Calculations on the (10-10) surface plane of Sr2Ag3In6 (P-62m, No. 189) (7.3 Å thick film) with GGA-PBEsol yield a surface energy of 0.8 J/m². Calculations on the (001) surface plane of CdSnGe2O6 (C2/c, No. 15) (5.3 Å thick film) with MACE-MPA-0 (machine-learned potential) yield a surface energy of 0.3 J/m². With r²SCAN, we obtain for the (010) surface plane of FeBi2SnO6 (P21/c, No. 14) (12.0 Å thick film) a surface energy of 0.8 J/m². With r²SCAN, we obtain for the (100) surface plane of Mg2PtPd3 (Cmmm, No. 65) (8.0 Å thick film) a surface energy of 1.6 J/m². Calculations on the (001) surface plane of NbCuSn (Pnma, No. 62) (11.8 Å thick film) with GGA-PBEsol yield a surface energy of 1.7 J/m². Calculations on the (100) surface plane of Ta5Pt (C2/m, No. 12) (19.3 Å thick film) with r²SCAN yield a surface energy of 3.6 J/m². Calculations on the (010) surface of Y6Rh5Cu (Cmmm) (7.2 Å film) with r2SCAN+SOC (remark: doubtful: it includes the strain energy of another functional's geometry) yield a surface energy of 1.4 J/m². Calculations on the (100) surface plane of Nb3Al2 (P4/mbm, No. 127) (7.0 Å thick film) with GGA-PBEsol yield a surface energy of 2.6 J/m². Calculations on the (11-20) surface plane of Zr3Ta2AlC2 (P3m1, No. 156) (7.9 Å thick film) with GGA-PBEsol yield a surface energy of 2.5 J/m². With HSEsol, we obtain for the (110) surface plane of La2IrPd (P4/mmm, No. 123) (5.0 Å thick film) (remark: doubtful: it includes the strain energy of another functional's geometry) a surface energy of 0.8 J/m². Calculations on the (100) surface of YZnNiGe2 (I-4m2) (6.0 Å film) with HISS (remark: doubtful: it includes the strain energy of another functional's geometry) yield a surface energy of 1.5 J/m². With SCAN+rVV10, we obtain for the (11-20) surface plane of NaIrS2 (P-3m1, No. 164) (7.3 Å thick film) (remark: doubtful: it includes the strain energy of another functional's geometry) a surface energy of 1.3 J/m². Calculations on the (11-20) surface plane of Pb2SnS2Te (P-3m1, No. 164) (8.5 Å thick film) with LAK (remark: doubtful: it includes the strain energy of another functional's geometry) yield a surface energy of 0.1 J/m². With optB88-vdW, we obtain for the (0001) surface plane of MoPt3Pd3 (P63/m, No. 176) (6.7 Å thick film) (remark: doubtful: it includes the strain energy of another functional's geometry) a surface energy of 1.9 J/m². Calculations on the (100) surface plane of PdAu (Pmma, No. 51) (9.3 Å thick film) with r2SCAN+SOC (remark: doubtful: it includes the strain energy of another functional's geometry) yield a surface energy of 1.2 J/m². With vdW-DF-cx, we obtain for the (010) surface plane of AgGe2As3 (Cc, No. 9) (12.2 Å thick film) (remark: doubtful: it includes the strain energy of another functional's geometry) a surface energy of 0.7 J/m².